Relaxed structures from a DFT study of these cases:
- an S vacancy with added O near the interface of amorphous Al2O3 on monolayer MoS2
- an S vacancy near the interface of amorphous Al2O3 on monolayer MoS2

They can include metastable forms and reference structures, such as a clean host or a free molecule. Learned potentials proposed many of the starting structures, and made any amorphous part.

A periodic cell (Al60H8Mo16O95S31), relaxed in r2SCAN+rVV10:
210
Lattice="12.6898 0 0 0 10.9897 0 0 0 19.6064" pbc="T T T"
S 3.666 7.129 1.36
S 3.656 1.65 1.527
S 6.821 1.651 1.545
S 2.051 4.396 1.54
S 5.247 4.397 1.516
S 8.412 4.389 1.547
S 11.59 4.388 1.544
S 0.484 7.128 1.494
S 6.825 7.125 1.521
S 9.986 7.143 1.542
S 2.095 9.885 1.516
S 5.235 9.889 1.514
S 8.41 9.891 1.539
S 9.994 1.647 1.559
S 0.461 1.663 1.619
S 11.551 9.89 1.551
Mo 2.135 6.266 3.014
Mo 5.176 6.254 3.027
Mo 3.667 8.882 3.017
Mo 2.086 0.725 3.091
Mo 5.228 0.724 3.09
Mo 8.399 0.727 3.106
Mo 11.577 0.72 3.122
Mo 0.487 3.509 3.135
Mo 3.654 3.492 3.082
Mo 6.815 3.488 3.102
Mo 10.001 3.487 3.11
Mo 8.399 6.218 3.098
Mo 11.597 6.23 3.078
Mo 0.483 8.96 3.056
Mo 6.815 8.964 3.078
Mo 9.989 8.971 3.111
O 3.656 7.136 4.097
S 3.657 1.65 4.64
S 5.207 4.45 4.635
S 2.11 4.479 4.641
S 0.549 7.138 4.612
S 6.757 7.133 4.631
S 2.103 9.811 4.581
S 5.199 9.834 4.623
S 0.497 1.644 4.671
S 6.803 1.646 4.661
S 9.991 1.649 4.661
S 8.402 4.395 4.668
S 11.586 4.435 4.651
S 10.002 7.136 4.651
S 8.389 9.878 4.661
S 11.604 9.864 4.655
H 1.947 10.645 6.566
H 8.31 6.996 6.762
H 9.036 2.066 7.09
H 3.201 2.341 7.302
O 2.228 2.648 7.343
O 11.351 3.533 7.33
O 2.266 10.918 7.438
O 10.53 9.166 7.641
O 11.635 6.603 7.68
O 8.5 6.908 7.708
O 12.33 0.658 7.821
O 4.7 2.051 7.769
O 0.738 8.914 7.845
O 9.437 1.672 7.87
O 6.63 4.568 8.004
O 1.056 5.356 8.046
O 3.838 4.8 8.101
Al 11.986 4.914 8.108
Al 1.326 1.324 8.211
Al 11.24 2.05 8.177
Al 10.213 7.571 8.176
Al 11.98 9.889 8.205
Al 0.76 7.161 8.282
O 2.716 7.586 8.297
Al 5.233 3.618 8.396
O 4.531 9.903 8.428
Al 2.181 4.069 8.462
Al 2.51 9.39 8.453
Al 7.108 6.087 8.602
O 5.602 7.147 8.58
Al 5.139 0.624 8.687
Al 3.942 6.428 8.757
O 6.808 1.09 9.119
O 0.477 2.776 9.194
Al 8.524 1.419 9.394
Al 5.516 8.741 9.368
O 2.346 1.117 9.652
O 11.557 4.86 9.845
O 10.867 1.948 9.941
O 10.091 7.249 9.886
O 0.233 7.331 9.992
O 12.003 9.917 9.993
O 9.35 0.059 10.158
O 5.237 3.403 10.192
O 2.605 3.774 10.152
O 6.882 9.362 10.237
O 2.154 9.663 10.224
O 7.589 6.207 10.306
O 4.843 0.558 10.501
O 3.686 6.177 10.517
Al 1.594 2.393 10.641
O 8.004 2.591 10.634
Al 11.761 3.31 10.672
Al 11.52 6.435 10.743
Al 11.211 0.303 10.807
Al 3.111 0.157 10.946
Al 6.185 1.939 10.859
O 4.645 8.579 10.892
Al 0.569 8.871 10.894
Al 3.976 4.466 11.104
Al 8.222 10.121 11.083
Al 8.921 7.168 11.307
O 0.157 0.919 11.386
Al 3.413 7.571 11.634
Al 5.619 9.965 11.748
O 0.474 3.257 11.831
Al 6.824 5.63 11.78
O 9.156 8.855 11.843
O 7.046 0.197 11.993
O 10.542 3.563 12.025
O 2.599 1.685 12.137
Al 8.827 3.146 12.059
O 10.229 6.258 12.095
O 1.753 7.955 12.134
O 12.56 5.725 12.243
O 5.304 4.984 12.285
O 12.042 8.441 12.306
O 3.896 10.362 12.422
O 10.63 10.855 12.496
O 5.856 2.3 12.626
O 2.859 4.403 12.636
O 7.696 4.338 12.681
O 7.726 6.82 12.733
Al 0.745 1.555 12.91
Al 10.542 9.136 13.018
Al 0.991 4.452 13.086
Al 10.935 4.97 13.088
Al 0.453 7.194 13.127
O 8.813 1.827 13.201
O 6.2 9.043 13.19
O 4.002 7.148 13.318
Al 7.074 1.269 13.619
Al 3.199 2.726 13.612
Al 10.311 1.075 13.708
Al 6.076 3.84 13.688
O 1.408 0.052 13.801
Al 3.144 10.842 13.878
Al 3.375 5.615 14.016
O 11.995 1.571 14.084
O 1.468 2.878 14.132
Al 8.099 5.758 14.102
O 1.546 5.901 14.143
Al 4.906 8.41 14.171
O 12.172 4.372 14.302
O 9.631 4.834 14.309
O 4.327 3.908 14.483
O 9.463 8.675 14.466
O 3.739 1.315 14.66
O 12.088 7.179 14.661
O 6.87 2.641 14.822
O 6.547 5.279 14.806
Al 7.486 9.162 14.759
O 6.946 10.927 14.805
O 3.651 9.51 14.938
O 11.71 9.778 14.916
Al 0.252 10.981 15.108
O 9.773 0.458 15.218
Al 12.589 2.859 15.383
O 6.025 8.262 15.504
Al 0.056 5.67 15.658
O 8.457 6.602 15.716
O 3.639 5.894 15.815
Al 10.124 7.156 15.758
Al 9.91 4.375 16.033
Al 12.536 8.404 15.989
Al 10.034 9.825 16.025
O 10.802 2.847 16.226
Al 4.421 4.359 16.25
O 1.138 9.664 16.233
O 0.504 1.325 16.263
Al 4.085 1.462 16.412
O 11.008 5.701 16.397
O 8.249 9.646 16.432
O 0.676 4.144 16.475
Al 2.88 9.551 16.52
Al 7.071 0.045 16.648
Al 7.025 2.78 16.589
Al 7.094 5.539 16.594
O 0.967 7.033 16.615
Al 9.853 1.426 16.683
O 3.355 3.038 16.819
O 8.338 4.16 16.78
O 10.895 8.374 16.773
O 5.739 1.342 16.887
O 8.164 1.466 17.146
O 5.909 4.115 17.052
Al 2.638 6.642 17.115
O 3.017 0.225 17.208
Al 5.573 8.102 17.197
O 3.64 8.166 17.332
O 10.582 0.029 17.48
Al 1.967 3.844 17.618
Al 1.362 0.802 17.685
O 6.325 6.674 17.685
O 5.95 9.814 17.693
H 11.34 10.895 18.079
O 2.618 5.313 18.209
H 5.435 10.256 18.377
O 1.523 2.381 18.558
O 0.368 10.857 18.74
H 0.522 9.932 18.936
H 1.034 2.377 19.403

A periodic cell (Al60H8Mo16O95S31), relaxed in HSE06+D3(BJ):
210
Lattice="12.6898 0 0 0 10.9897 0 0 0 19.6064" pbc="T T T"
S 3.601 7.21 1.406
S 5.182 4.483 1.549
S 0.427 7.207 1.534
S 5.17 9.965 1.547
S 0.403 1.75 1.634
S 3.596 1.734 1.558
S 6.757 1.732 1.571
S 9.933 1.728 1.585
S 1.989 4.482 1.573
S 8.349 4.471 1.573
S 11.528 4.471 1.575
S 6.758 7.205 1.554
S 9.926 7.223 1.573
S 2.037 9.963 1.557
S 8.348 9.97 1.568
S 11.493 9.971 1.579
Mo 2.074 6.347 3.039
Mo 5.111 6.336 3.047
Mo 3.605 8.961 3.039
Mo 2.024 0.811 3.099
Mo 5.166 0.805 3.098
Mo 8.337 0.809 3.111
Mo 11.518 0.804 3.126
Mo 0.423 3.589 3.142
Mo 3.592 3.573 3.094
Mo 6.754 3.57 3.109
Mo 9.938 3.568 3.117
Mo 8.337 6.298 3.107
Mo 11.535 6.309 3.093
Mo 0.42 9.041 3.073
Mo 6.753 9.045 3.09
Mo 9.928 9.053 3.118
O 3.594 7.218 4.107
S 3.597 1.732 4.628
S 6.742 1.727 4.646
S 9.927 1.73 4.644
S 5.147 4.527 4.627
S 11.521 4.512 4.645
S 2.044 4.551 4.635
S 0.481 7.22 4.609
S 6.701 7.215 4.623
S 9.94 7.216 4.638
S 2.036 9.904 4.575
S 5.142 9.92 4.617
S 8.329 9.962 4.648
S 11.539 9.951 4.643
S 0.435 1.726 4.656
S 8.34 4.475 4.654
H 1.983 10.617 6.585
H 8.343 6.963 6.774
H 9.065 1.982 7.076
H 3.22 2.314 7.329
O 11.395 3.498 7.331
O 2.254 2.616 7.366
O 2.278 10.882 7.464
O 11.662 6.561 7.691
O 8.523 6.878 7.717
O 10.567 9.124 7.661
O 12.355 0.628 7.836
O 4.727 2.029 7.785
O 9.465 1.638 7.875
O 0.759 8.877 7.864
O 6.635 4.556 8.013
O 3.854 4.775 8.119
Al 12.018 4.874 8.121
O 1.082 5.326 8.066
Al 1.346 1.296 8.231
Al 11.264 2.021 8.178
Al 10.245 7.532 8.187
Al 12.008 9.857 8.223
Al 0.777 7.126 8.3
O 2.734 7.559 8.318
Al 5.251 3.595 8.41
O 4.556 9.887 8.432
Al 2.202 4.038 8.482
Al 2.517 9.358 8.474
Al 7.122 6.067 8.611
O 5.616 7.127 8.591
Al 5.164 0.603 8.699
Al 3.959 6.402 8.772
O 6.834 1.069 9.131
O 0.506 2.751 9.206
Al 8.553 1.393 9.401
Al 5.523 8.72 9.372
O 2.362 1.089 9.669
O 10.883 1.918 9.934
O 11.581 4.817 9.851
O 10.112 7.202 9.89
O 0.242 7.298 10.001
O 12.034 9.897 10.007
O 9.37 0.03 10.161
O 5.263 3.378 10.199
O 2.634 3.741 10.164
O 6.885 9.345 10.24
O 2.167 9.639 10.237
O 7.604 6.184 10.31
O 4.865 0.531 10.506
O 3.706 6.149 10.528
O 8.034 2.568 10.63
Al 1.618 2.367 10.654
Al 11.793 3.265 10.675
Al 11.537 6.39 10.743
Al 11.233 0.281 10.807
Al 3.134 0.128 10.948
Al 6.219 1.915 10.855
O 4.651 8.559 10.891
Al 0.585 8.833 10.899
Al 4.002 4.438 11.107
Al 8.236 10.093 11.076
Al 8.945 7.132 11.308
O 0.16 0.929 11.384
Al 3.425 7.547 11.633
Al 5.638 9.952 11.732
O 0.504 3.241 11.833
Al 6.848 5.603 11.78
O 9.173 8.824 11.825
O 7.07 0.174 11.982
O 10.569 3.528 12.018
O 2.617 1.657 12.145
Al 8.855 3.118 12.055
O 10.251 6.224 12.093
O 1.766 7.92 12.127
O 12.575 5.692 12.239
O 5.329 4.96 12.281
O 12.062 8.414 12.306
O 3.916 10.34 12.418
O 10.653 10.823 12.487
O 5.894 2.275 12.612
O 2.882 4.374 12.636
O 7.722 4.31 12.667
O 7.754 6.787 12.728
Al 0.762 1.54 12.909
Al 10.557 9.106 12.999
Al 1.011 4.428 13.087
Al 10.961 4.933 13.075
Al 0.466 7.16 13.115
O 8.843 1.798 13.187
O 6.221 9.025 13.167
O 4.016 7.132 13.312
Al 7.104 1.248 13.598
Al 3.209 2.707 13.61
Al 10.337 1.044 13.693
Al 6.1 3.809 13.672
O 1.42 0.035 13.786
Al 3.155 10.836 13.861
Al 3.396 5.591 13.998
O 12.013 1.548 14.075
O 1.483 2.856 14.128
Al 8.129 5.715 14.083
O 1.565 5.878 14.123
Al 4.919 8.409 14.141
O 12.194 4.346 14.293
O 9.656 4.791 14.288
O 9.483 8.65 14.442
O 4.353 3.877 14.465
O 3.749 1.299 14.649
O 12.1 7.15 14.646
Al 7.499 9.146 14.729
O 6.896 2.613 14.801
O 6.576 5.243 14.785
O 6.965 10.905 14.776
O 3.669 9.504 14.915
O 11.729 9.755 14.906
Al 0.271 10.954 15.096
O 9.793 0.43 15.195
Al 12.602 2.833 15.372
O 6.039 8.248 15.468
Al 0.07 5.644 15.642
O 8.492 6.56 15.686
Al 10.152 7.126 15.724
O 3.652 5.853 15.793
Al 9.928 4.348 16.011
Al 12.551 8.38 15.968
Al 10.049 9.795 15.995
O 0.518 1.299 16.248
O 10.815 2.818 16.211
Al 4.448 4.328 16.223
O 1.159 9.632 16.2
Al 4.101 1.438 16.395
O 11.026 5.671 16.375
O 8.262 9.624 16.395
O 0.692 4.117 16.458
Al 2.894 9.53 16.49
Al 7.088 0.021 16.612
Al 7.045 2.752 16.561
Al 7.118 5.506 16.563
O 0.981 7.005 16.588
Al 9.867 1.394 16.657
O 10.908 8.344 16.745
O 3.38 3.016 16.803
O 8.358 4.13 16.757
O 5.756 1.312 16.859
O 5.932 4.085 17.027
O 8.178 1.438 17.117
Al 2.651 6.614 17.082
O 3.026 0.202 17.188
Al 5.592 8.075 17.155
O 3.654 8.138 17.289
O 10.585 10.988 17.459
Al 1.99 3.826 17.591
O 6.344 6.649 17.637
Al 1.379 0.79 17.668
O 5.974 9.778 17.667
H 11.355 10.867 18.039
O 2.626 5.295 18.183
H 5.483 10.206 18.371
O 1.551 2.368 18.543
O 0.359 10.857 18.7
H 0.581 10.006 19.067
H 1.038 2.374 19.367

A periodic cell (Al60H8Mo16O95S31, charge +1, net moment 1 μB), relaxed in HSE06+D3(BJ):
210
Lattice="12.6898 0 0 0 10.9897 0 0 0 19.6064" pbc="T T T"
S 3.756 7.067 1.42
S 3.746 1.589 1.584
S 6.912 1.591 1.604
S 10.086 1.584 1.614
S 2.149 4.34 1.602
S 5.338 4.339 1.578
S 8.504 4.327 1.608
S 11.68 4.325 1.606
S 0.58 7.06 1.563
S 6.914 7.064 1.579
S 10.08 7.081 1.602
S 2.183 9.82 1.572
S 5.324 9.826 1.572
S 8.503 9.832 1.594
S 11.648 9.827 1.603
S 0.558 1.597 1.666
Mo 2.176 0.659 3.124
Mo 5.317 0.664 3.124
Mo 8.492 0.667 3.141
Mo 3.745 3.429 3.121
Mo 6.905 3.428 3.139
Mo 10.093 3.422 3.148
Mo 2.232 6.206 3.063
Mo 5.264 6.196 3.068
Mo 8.49 6.159 3.134
Mo 11.686 6.167 3.121
Mo 3.756 8.819 3.056
Mo 0.574 8.897 3.093
Mo 6.907 8.906 3.111
Mo 10.081 8.912 3.143
Mo 11.669 0.657 3.151
Mo 0.58 3.442 3.168
O 3.749 7.076 4.113
S 5.301 4.388 4.648
S 0.634 7.079 4.626
S 6.853 7.078 4.64
S 2.193 9.75 4.594
S 5.295 9.776 4.634
S 0.588 1.576 4.672
S 3.747 1.585 4.651
S 6.895 1.585 4.671
S 10.085 1.58 4.674
S 8.494 4.335 4.679
S 2.2 4.408 4.651
S 11.679 4.362 4.662
S 10.091 7.078 4.66
S 8.483 9.819 4.672
S 11.693 9.803 4.665
H 1.851 10.601 6.595
H 8.263 7.042 6.782
H 9.11 2.378 7.245
H 3.209 2.348 7.312
O 2.237 2.646 7.326
O 11.331 3.559 7.326
O 2.238 10.905 7.42
O 10.528 9.162 7.625
O 11.62 6.607 7.673
O 8.476 6.922 7.714
O 12.322 0.665 7.815
O 4.694 2.061 7.758
O 0.72 8.918 7.837
O 9.449 1.763 7.899
O 6.597 4.589 7.997
O 1.04 5.363 8.041
O 3.809 4.804 8.105
Al 11.976 4.928 8.119
Al 1.327 1.325 8.194
Al 11.294 2.093 8.227
Al 10.202 7.577 8.18
Al 11.966 9.897 8.207
Al 0.746 7.168 8.288
O 2.692 7.594 8.296
Al 5.209 3.628 8.402
O 4.507 9.921 8.42
Al 2.151 4.06 8.464
Al 2.49 9.395 8.463
Al 7.076 6.101 8.61
O 5.569 7.159 8.579
Al 5.12 0.639 8.694
Al 3.912 6.431 8.763
O 6.787 1.113 9.12
O 0.465 2.777 9.134
Al 8.502 1.445 9.39
Al 5.477 8.753 9.365
O 2.33 1.123 9.638
O 11.535 4.875 9.846
O 10.065 7.251 9.88
O 10.892 1.966 9.981
O 0.203 7.343 9.983
O 11.99 9.931 9.987
O 9.333 0.086 10.137
O 5.205 3.405 10.185
O 2.565 3.765 10.15
O 6.841 9.388 10.222
O 2.128 9.675 10.22
O 7.558 6.22 10.306
O 4.819 0.565 10.496
O 3.649 6.18 10.514
Al 1.542 2.379 10.628
O 7.986 2.615 10.627
Al 11.704 3.358 10.72
Al 11.492 6.457 10.744
Al 11.218 0.319 10.807
Al 3.085 0.169 10.939
Al 6.17 1.949 10.851
O 4.611 8.588 10.884
Al 0.549 8.877 10.887
Al 3.94 4.466 11.092
Al 8.193 10.146 11.05
Al 8.89 7.181 11.3
O 0.177 0.922 11.373
Al 3.381 7.578 11.625
Al 5.593 9.988 11.725
O 0.438 3.264 11.815
Al 6.793 5.647 11.778
O 9.12 8.875 11.81
O 7.023 0.218 11.967
O 10.493 3.605 12.034
O 2.573 1.694 12.13
Al 8.79 3.163 12.062
O 10.207 6.295 12.093
O 1.722 7.96 12.116
O 12.526 5.729 12.227
O 5.275 4.994 12.264
O 12.015 8.445 12.283
O 3.869 10.375 12.408
O 10.621 10.861 12.475
O 5.847 2.315 12.606
O 2.826 4.409 12.623
O 7.666 4.358 12.675
O 7.699 6.834 12.723
Al 0.733 1.561 12.905
Al 10.507 9.138 12.977
Al 0.958 4.459 13.073
Al 10.905 5.007 13.086
Al 0.424 7.197 13.103
O 8.798 1.835 13.184
O 6.17 9.067 13.164
O 3.968 7.162 13.306
Al 7.055 1.288 13.592
Al 3.163 2.744 13.593
Al 10.293 1.078 13.684
Al 6.05 3.851 13.662
O 1.383 0.068 13.8
Al 3.117 10.87 13.855
Al 3.34 5.625 13.993
O 11.971 1.579 14.063
O 1.434 2.891 14.113
Al 8.066 5.772 14.089
O 1.514 5.912 14.113
Al 4.869 8.441 14.134
O 12.141 4.386 14.283
O 9.602 4.866 14.295
O 4.302 3.918 14.45
O 9.442 8.689 14.431
O 3.71 1.339 14.636
O 12.055 7.188 14.632
Al 7.447 9.185 14.72
O 6.846 2.656 14.795
O 6.515 5.289 14.79
O 6.92 10.946 14.768
O 3.613 9.531 14.91
O 11.693 9.791 14.902
Al 0.219 0.013 15.095
O 9.756 0.465 15.19
Al 12.554 2.875 15.359
O 5.99 8.281 15.462
Al 0.025 5.685 15.63
O 8.43 6.617 15.694
Al 10.098 7.166 15.722
O 3.595 5.882 15.797
Al 9.882 4.394 16.009
Al 12.502 8.419 15.954
Al 10.003 9.829 15.979
O 10.767 2.862 16.196
Al 4.416 4.366 16.202
O 1.097 9.688 16.247
O 0.466 1.343 16.25
Al 4.06 1.483 16.38
O 0.646 4.157 16.445
O 10.982 5.717 16.375
O 8.218 9.664 16.387
Al 2.844 9.566 16.486
Al 7.046 0.065 16.601
Al 9.821 1.439 16.644
Al 7.002 2.798 16.555
Al 7.069 5.555 16.569
O 0.936 7.052 16.576
O 10.861 8.385 16.739
O 3.341 3.063 16.796
O 8.313 4.178 16.758
O 5.712 1.354 16.857
O 5.888 4.128 17.032
O 8.135 1.483 17.109
Al 2.599 6.649 17.084
Al 5.544 8.118 17.149
O 2.994 0.243 17.174
O 3.605 8.177 17.293
O 10.543 0.05 17.459
Al 1.945 3.866 17.575
Al 1.341 0.814 17.656
O 6.295 6.697 17.651
O 5.931 9.825 17.659
H 11.289 10.94 18.063
O 2.542 5.341 18.204
H 5.363 10.295 18.272
O 1.513 2.4 18.533
H 0.455 9.926 18.763
O 0.419 10.88 18.787
H 1.025 2.41 19.366
